Simulation summary

Within r2SCAN meta-GGA, RhRuMgPu (F-43m) is found to have an average volume per atom of 17.2 A^3/atom.
Within r2SCAN meta-GGA, Au2PtSr2 (C2/m) is found to have an average volume per atom of 26.6 A^3/atom.
MgNiRh14 (P4/mmm) was studied in r2SCAN meta-GGA, where its average volume per atom equals 13.7 A^3/atom.
CaZn3F8 (Cm) was studied in r2SCAN meta-GGA, where its average volume per atom equals 13.1 A^3/atom.